First-principles data

DFT-r2SCAN gives LiSr2AgP2 [P-6m2, hexagonal] (at the lattice parameters of LiBa2AgP2) an elastic constant C33 of 57.88 GPa, an elastic constant C44 of 20.34 GPa, a Poisson's ratio (Hill average) of 0.169, a longitudinal speed of sound in a polycrystal of 4.178 km/s, a transverse speed of sound in a polycrystal of 2.637 km/s and an elastic Debye temperature of 291.2 K.

DFT-PBEsol predicts that Ti6RuRh [I4/mmm, tetragonal] (at the lattice parameters of Zr6RuRh) has an elastic constant C33 of 69.52 GPa, an elastic constant C44 of 27.44 GPa, a Poisson's ratio (Hill average) of 0.236, a longitudinal speed of sound in a polycrystal of 4.044 km/s, a transverse speed of sound in a polycrystal of 2.377 km/s and an elastic Debye temperature of 291.7 K.

DFT-r2SCAN gives Sc3CoIn3Ge2 [P-62m, hexagonal] an elastic constant C33 of 154.1 GPa, an elastic constant C44 of 71.66 GPa, a Poisson's ratio (Hill average) of 0.242, a longitudinal speed of sound in a polycrystal of 5.124 km/s, a transverse speed of sound in a polycrystal of 2.990 km/s and an elastic Debye temperature of 368.7 K.

DFT-r2SCAN gives Mg2Cd3Te5 [I-4m2] an elastic constant C33 of 49.26 GPa, an elastic constant C44 of 19.36 GPa, a Poisson's ratio (Hill average) of 0.342, a longitudinal speed of sound in a polycrystal of 3.423 km/s, a transverse speed of sound in a polycrystal of 1.679 km/s and an elastic Debye temperature of 172.2 K.